DFT results

compound  space group  system  functional  result  experimental value
GaAl₃As₄  P4̄3m  -  r2SCAN  calculated lowest direct bandgap 1.68 eV  Ga0.25Al0.75As (alloy, F-43m): smallest direct gap 2.42 eV (300 K, Schottky barrier photoresponse)
LiNiNbO₄  P4₃22  -  r²SCAN+U  calculated band gap 3.53 eV  -
Nd5CSe4  I4/m  (001) surface  RPBE  N adsorption energy (RPBE) -1.18 eV  -
CdAsP  Pna2₁  -  r2SCAN  shear modulus 26 GPa; Young's modulus 67 GPa  -